Computed values

We ran HSE06 on CsRbLiSb (P21/m) and found that its theoretical smallest direct gap is 1.654 eV.
When PtNi4 (I4/mmm) is calculated with LDA, the energy of formation is 0.01 eV per atom.
When Cs2Ag3I2Br3 (C2/m) is calculated with HSE06, the theoretical smallest direct gap is 3.561 eV.
When AlW3 (Immm) is calculated with r2SCAN, the density of states within about 0.2 eV of the Fermi level is 0.612 states/eV per atom and the mean Fermi velocity is 4.257 10⁵ m/s.
We ran rev-vdW-DF2 on carbon dioxide (Pbcn) (at 1.5 GPa) (remark: doubtful) and found that its hole mass (harmonic mean over directions) is 2.581 m_e.
We ran HSE06 on CrWB8 (Pmn21) (at 12 GPa) and found that its theoretical band gap is 0.00 eV.
We ran PBEsol on Cu3AgO4 (Fmmm) and found that its volume is 11.5 Å³ per atom.
When a two-dimensional (2D) nanosheet of As5P (+3% biaxial strain in its plane) is calculated with HSE06, the theoretical band gap is 0.94 eV.
We ran PET-OMat-S+D3(BJ) (machine-learned potential) on C2Cl4N3P (Cmcm) (+0.75% biaxial strain in the (010) plane) and found that its energy relative to the unstrained cell is 0.118 meV/atom and its mean in-plane stress, positive in tension is 0.122 GPa.
We ran mBJ on Ga2AlB2N5 (Imm2) (+5.4% shear strain between [010] and [001]) and found that its onset of strong absorption (10 per μm) is 5.382 eV, its reflectance at 589 nm is 13.17 %, its refractive index at 589 nm is 2.139, its extinction coefficient at 589 nm is 0.000, its refractive index at 193 nm is 2.603 and its extinction coefficient at 193 nm is 0.364.
We ran SevenNet-0 (machine-learned potential) on Sn5SSe4 (C2/m) (at 3 GPa) and found that its volume is 25.8 Å³ per atom.
We ran LDA on LiTiRhSn (F-43m) (on the lattice of LiZrRhSn) and found that its bulk modulus is 101 GPa.